DFT (r2SCAN) gives the nearest metal to an H on metal at an O vacancy holding one H (charge +1) in amorphous indium gallium zinc oxide with an atomic ratio of In:Ga:Zn = 3:1:2 (remark: such values missed their lab check; a learned potential made the glass; some sites include a lasting rearrangement of the glass) a magnitude of the ⁶⁷Zn quadrupole coupling constant C_Q, averaged over 9 sites where the metal is Zn of 18.5 MHz, a smallest magnitude of C_Q = e²qQ/h for ⁶⁷Zn among 9 sites where the species is Zn of 7.1 MHz, a ⁶⁷Zn NMR quadrupolar coupling magnitude abs(C_Q), highest of 9 Zn sites of 34.3 MHz and a ⁶⁷Zn C_Q magnitude std. dev. (1σ, 9 Zn sites) of 7.9 MHz.

DFT (r2SCAN) gives the nearest metal to an H on metal at an O vacancy holding one H (charge +1) in amorphous oxide of In and Zn in the atomic ratio 1:2 (remark: such values missed their lab check; a learned potential made the glass; some sites include a lasting rearrangement of the glass) a magnitude of the ⁶⁷Zn quadrupole coupling constant C_Q, averaged over 18 sites where the metal is Zn of 18.6 MHz, a smallest magnitude of C_Q = e²qQ/h for ⁶⁷Zn among 18 sites where the species is Zn of 7.6 MHz, a ⁶⁷Zn NMR quadrupolar coupling magnitude abs(C_Q), highest of 18 Zn sites of 29.0 MHz and a ⁶⁷Zn C_Q magnitude std. dev. (1σ, 18 Zn sites) of 6.1 MHz.